PBEsol on r2SCAN+rVV10 geometries gives a freestanding HfO₂ membrane with (110) faces and 2 cation layers, derived from the tetragonal P42/nmc polymorph (Miller indices based on a 3.6 × 3.6 × 5.2 Å unit cell, in-plane lattice constants relaxed with symmetry imposed, areas taken before relaxation, unpassivated) (remark: not checked against measurements) a ΔE_bulk of the parent phase relative to the m-phase (P21/c) of 134.8 meV per cation.
r2SCAN on r2SCAN+rVV10 geometries gives a free-standing (001) film of 4 cation layers cut from polar orthorhombic (Pca21) Hf0.5Zr0.5O2 (polar axis c, Hf and Zr in alternate planes, 1×2 cell, with 1 × (O²⁻ added on the positive face and O²⁻ taken off on the negative face) per 53 Å² cell) (remark: not checked against measurements) a ΔE_bulk of the parent phase relative to the m-phase (P21/c) of 55.3 meV per cation.
r2SCAN+rVV10 gives an isolated slab with 8 metal-atom layers built from bulk ferroelectric Pca21 ZrO₂ in the (101) orientation (polarization along c, H₂O adsorbed on both sides, 2 per side per 37 Å² surface cell) (remark: not checked against measurements) a ΔE_bulk of the parent phase relative to the m-phase (P21/c) of 34.8 meV per cation.